Computed values

CoFe2La6Ba3 (P-31m)
functional: vdW-DF-cx
density of states within about 0.4 eV of the Fermi level: 1.170 states/eV per atom

Ni8RhW2 (C2/m)
functional: DFT-PBEsol
density of states within about 0.4 eV of the Fermi level: 0.966 states/eV per atom

GaPd8Ni2 (C2/m)
functional: DFT-r2SCAN
density of states within about 0.4 eV of the Fermi level: 0.794 states/eV per atom
spin polarisation near the Fermi level: -39.57 %
largest spin moment on one atom: 1.152 μB

Cu2Mn (Cmcm)
functional: DFT-PBEsol
density of states within about 0.4 eV of the Fermi level: 0.418 states/eV per atom
spin polarisation near the Fermi level: -13.62 %
largest spin moment on one atom: 3.456 μB

UWB4 (Cmmm), +2% biaxial strain in the (001) plane
functional: DFT-r2SCAN
density of states within about 0.4 eV of the Fermi level: 0.479 states/eV per atom
spin polarisation near the Fermi level: 30.21 %

Mn14VCo (P4/mmm)
functional: DFT-r2SCAN
density of states within about 0.4 eV of the Fermi level: 1.317 states/eV per atom

AlNi12P3 (P4/mmm), at 3 GPa
functional: DFT-r2SCAN
density of states within about 0.4 eV of the Fermi level: 0.720 states/eV per atom

CeAsSb (P4/nmm), on the lattice of UAsSb
functional: PBEsol+SOC
remark: doubtful: the average over energy may be far from the value at the Fermi level itself, and can even change the other way
density of states within about 0.4 eV of the Fermi level: 1.293 states/eV per atom

Au7PdNi (P-31m)
functional: DFT (LDA)
density of states within about 0.4 eV of the Fermi level: 0.578 states/eV per atom

W2Nb2S7Se (P3m1)
functional: r2SCAN+D3(BJ)
density of states within about 0.4 eV of the Fermi level: 0.359 states/eV per atom

TaTi3C3 (Cmcm), -0.8% biaxial strain in the (010) plane
functional: DFT-HSE06
density of states within about 0.4 eV of the Fermi level: 0.270 states/eV per atom
energy relative to the unstrained cell: 2.461 meV/atom
mean in-plane stress, positive in tension: -4.384 GPa

Ga5OsU (P4/mmm)
functional: optB88-vdW+SOC
density of states within about 0.4 eV of the Fermi level: 0.819 states/eV per atom
largest spin moment on one atom: 1.272 μB
largest orbital moment on one atom, in size: 1.304 μB